DFT results

Crystal	System	Method	Remark	Result
C_i near the SiO₂/4H-SiC interface on the polar c-plane faces	3.3 Å into the amorphous SiO2 from interface 1, the Si face, (0001), of 4H-SiC against SiO2, bonded to 1 O + 1 Si at charge +2, bonded to 1 O + 2 Si at charge -2	HSE06	one site in one model; includes a wider rearrangement of the stack; this method missed its lab check	defect level (+1/0) above EV of a-SiO₂ 2.83 eV; EC − Et (+1/0, a-SiO₂) 4.64 eV; E(0/-1) − EV in terms of the 4H-SiC valence band edge 2.71 eV; E_CBM − ε(0/-1) in 4H-SiC 0.43 eV; defect level (0/-1) above EV of a-SiO₂ 5.01 eV; EC − Et (0/-1, a-SiO₂) 2.46 eV
O-vacancy defect near the Hf₀.₅Zr₀.₅O₂(100) (orthorhombic)/SiO₂ (amorphous) interface	0.3 Å into the orthorhombic Hf0.5Zr0.5O2 from interface 1, at a site bonded to 1 Hf + 1 Si + 1 Zr	HSE06	one site in one model; a metastable level; this method missed its lab check	defect level (+1/0) above EV of a-SiO₂ 3.64 eV; EC − Et (+1/0, a-SiO₂) 3.83 eV
H interstitial near the amorphous Al₂O₃/amorphous SiO₂ interface	depth of 3.6 Å in amorphous SiO₂ from interface 2, 1 O neighbor(s) in charge state +1, 1 Si neighbor(s) in charge state -1	HSE06	one site in one model; a metastable level; a lower state of another sort isn't counted; this method missed its lab check	defect level (0/-1) above EV of a-SiO₂ 3.75 eV; EC − Et (0/-1, a-SiO₂) 3.72 eV
Si dangling bond (backed by three O) near the interface of SiO2 on Si(001) under 1.5% biaxial tension	3.6 Å from interface 2 on the amorphous SiO₂ side	HSE06	one site in one model; one charge is only metastable; this method missed its lab check	defect level (0/-1) above EV of a-SiO₂ 5.79 eV; EC − Et (0/-1, a-SiO₂) 1.68 eV
an N vacancy near the interface of SiO2 on Si3N4	3.1 Å into the amorphous Si3N4 from interface 1, at a site bonded to 3 Si	HSE06	one site in one model; this method missed its lab check	defect level (0/-1) above EV of a-SiO₂ 5.04 eV; EC − Et (0/-1, a-SiO₂) 2.43 eV
oxygen interstitial near the interface between orthorhombic HfO₂(100) and amorphous SiO₂	amorphous SiO₂ layer, 6.2 Å away from interface 2, bonded to 2 silicon atom(s) when the charge is 0 and 2 when it is -2	HSE06	one site in one model; a metastable level; the defect moves or rebonds away from this site; its depth differs with its charge; this method missed its lab check	defect level (-1/-2) above EV of a-SiO₂ 3.06 eV; EC − Et (-1/-2, a-SiO₂) 4.41 eV
V_O near the interface of SiO₂ on Si₀.₅Ge₀.₅(001), Si₀.₅Ge₀.₅ lattice-matched in plane to Si	0.7 Å from interface 2 in a-SiO₂, coordinated by 2 Si	HSE06	one site in one model; one charge is only metastable; includes a wider rearrangement of the stack; the carrier is trapped on other atoms nearby; not converged with the cell's size; this method missed its lab check	defect level (-1/-2) above EV of a-SiO₂ 5.56 eV; EC − Et (-1/-2, a-SiO₂) 1.91 eV
nitrogen vacancy near the SiO₂/GaN(11̄00) interface	in GaN, 4.4 Å from interface 2, bonded to 4 Ga atoms	HSE06	one site in one model; a metastable level; this method missed its lab check	defect level (+2/+1) above EV of a-SiO₂ 1.60 eV; EC − Et (+2/+1, a-SiO₂) 5.87 eV
an O vacancy near the interface of amorphous SiO2 on amorphous InGaZnO4 (model 2)	1.7 Å into the amorphous SiO2 from interface 1, at a site bonded to 2 Si	HSE06	one site in one model; a metastable level; a nearby site is lower; a lower state of another sort isn't counted; includes a wider rearrangement of the stack; not converged with the cell's size; this method missed its lab check	defect level (+1/0) above EV of a-SiO₂ 3.22 eV; EC − Et (+1/0, a-SiO₂) 4.26 eV